DFT results

CoFe in Cmmm, (010) surface, 10.0 Å film / PBEsol / density of states within about 0.2 eV of the Fermi level 0.947 states/eV per atom / spin polarisation near the Fermi level -64.32 % / largest spin moment on one atom 2.768 μB
NiSi, thin film exposing the (001) face, slab thickness of about 11 Å / PBEsol / density of states within about 0.2 eV of the Fermi level 0.402 states/eV per atom
hcp Ru, (11-20) face, 9.5 Å thin film / PW91 / density of states within about 0.2 eV of the Fermi level 1.444 states/eV per atom
Fe5Ni2 in C2/m, (100) surface, 8.2 Å film / PBEsol / density of states within about 0.2 eV of the Fermi level 1.129 states/eV per atom / spin polarisation near the Fermi level -44.89 % / largest spin moment on one atom 2.609 μB